Calculated properties

| crystal | space group | system | theory | remark | E_form [eV] |
|---|---|---|---|---|---|
| TiMo8 | I4/mmm | neutral H interstitial, 27-atom cell, Ti-rich | r2SCAN+rVV10 | - | 0.00 |
| ordered Ta0.125Nb0.875 | I4/mmm | neutral Ta on the Nb site (site 1 of 3), supercell of 32 atoms, under tantalum-rich conditions | DFT-HSE06 | doubtful: it includes the strain energy of another functional's geometry | -0.02 |
| LuGe2TaO8 | I-4 | neutral Ge vacancy (site 1 of 2), 24-atom cell, from the pure elements | DFT-r2SCAN | - | 10.09 |
| OsTlCl6 | R-3m | neutral Tl vacancy, 32-atom cell, from the pure elements | BLYP | doubtful: it includes the strain energy of another functional's geometry | 2.77 |
| SnTiZr2 | P4/mmm | neutral Ti vacancy defect, 32-atom supercell, elemental reference states | DFT-r2SCAN | - | 1.27 |
| WSe6ICl6 | P-1 | neutral Se vacancy (site 2 of 3), 28-atom cell, from the pure elements | PET-OMat-S (machine-learned potential) | doubtful: it includes the strain energy of another functional's geometry | 0.17 |
| BSiPN4 | R3 | neutral Si-on-P antisite, 49-atom cell, from the pure elements | SevenNet-l3i5 (machine-learned potential) | - | -0.17 |
| Au2NSr4 | I4/mmm | neutral Au on the Sr site (14-fold site), 35-atom supercell, elemental reference states | DFT-HSE06 | doubtful: it includes the strain energy of another functional's geometry | 0.82 |
| AuIn4Rh5 | P4/mmm | neutral In vacancy defect (14-fold site), 40-atom supercell, elemental reference states | PET-OMAD-S (machine-learned potential) | - | 2.89 |
| Ag3AsO4 | P-1 | neutral O vacancy defect (site 3 of 4), 32-atom supercell, elemental reference states | r2SCAN+D3(BJ) | - | 1.83 |
| CaPPt3 | Pm | neutral Pt on the Ca site, 30-atom supercell, elemental reference states | SevenNet-l3i5 (machine-learned potential) | - | 3.89 |
| Ca2CuNi3Si2 | P3m1 | neutral Si vacancy defect (next to 3 Cu and 3 Ni), 32-atom supercell, elemental reference states | DFT-PBEsol | - | 3.17 |